SOGGA predicts that the (111) surface plane of WIr$_3$ (Pm-3m, cubic) (4.5 Å thick film) has a DOS within ~0.2 eV of E$_F$ of 1.119 states/eV per atom.
PBEsol gives Ga$_2$BiSbS$_4$ (P2/m, monoclinic) a calculated E$_{gap}$ of 0.0 eV.